According to PBEsol, a (0001) slab of V₃S₄ (trivanadium tetrasulfide) (space group P6₃/m, no. 176) (6.4 Å slab) has a specific surface energy of 1.08 J m-2. According to rVV10, MnLaSi(100) surface (space group P4/nmm, no. 129) (8.0 Å slab) (remark: doubtful: it includes the strain energy of another functional's geometry) has a specific surface energy of 1.32 J m-2. According to PET-OMat-S (machine-learned potential), AlGaP₂(112̄0) surface (space group P3m1, no. 156) (7.8 Å slab) has a specific surface energy of 0.73 J m-2. At the MACE-MPA-0 (machine-learned potential) level, the (010) surface of MgCdZn2O4 (space group Amm2) (7.8 Å film) shows a specific surface energy of 2.01 J m-2. According to r2SCAN, the (001) surface of Ti2Pd3 (space group Cmcm) (4.6 Å film) (remark: doubtful: it includes the strain energy of another functional's geometry) has a specific surface energy of 1.64 J m-2. At the LDA level, a (111) slab of Cs₂SeBr₆ (cesium hexabromoselenate) (space group Fm3̄m, no. 225) (18.5 Å slab) (remark: doubtful: it includes the strain energy of another functional's geometry) shows a specific surface energy of 0.13 J m-2. According to PBEsol, Sn₂CdNi(101̄0) surface (space group P3̄m1, no. 164) (7.3 Å slab) has a specific surface energy of 0.87 J m-2. According to rev-vdW-DF2, TaInS₂Se₂(001) surface (space group P2₁/c, no. 14) (12.7 Å slab) (remark: doubtful: it includes the strain energy of another functional's geometry) has a specific surface energy of 0.34 J m-2. According to PBEsol, Al₂InScN₄(110) surface (space group Imma, no. 74) (10.8 Å slab) has a specific surface energy of 1.09 J m-2. According to PW91, AgS(010) surface (space group C2/c, no. 15) (8.5 Å slab) has a specific surface energy of 0.73 J m-2. In experiments on TiO2 (rutile, P42/mnm), the mean surface energy is 2.2 J/m² (anhydrous surface). At the Buckingham (force field) level, titanium dioxide-II(001) surface (9.8 Å slab) shows a specific surface energy of 1.90 J m-2. At the LDA level, the (010) surface of WMo (space group Cmmm) (4.4 Å film) (remark: doubtful: it includes the strain energy of another functional's geometry) shows a specific surface energy of 3.28 J m-2. According to PBE+D3, AlInS₃(101̄0) surface (space group R3̄, no. 148) (7.3 Å slab) (remark: doubtful: it includes the strain energy of another functional's geometry) has a specific surface energy of 0.41 J m-2. At the PET-OMAD-S (machine-learned potential) level, a (112̄0) slab of SrSi₂ (strontium disilicide) (space group P3̄m1, no. 164) (5.9 Å slab) shows a specific surface energy of 0.69 J m-2. According to PBE, a (101̄0) slab of WN (tungsten mononitride) (space group P6₃mc, no. 186) (10.1 Å slab) has a specific surface energy of 1.04 J m-2. Measurements on HAlO2 (boehmite, Cmcm) find a mean surface energy of 0.5 J/m² (surface enthalpy). At the PBEsol level, a (010) slab of diaspore (HAlO₂) (7.1 Å slab) shows a specific surface energy of 1.84 J m-2.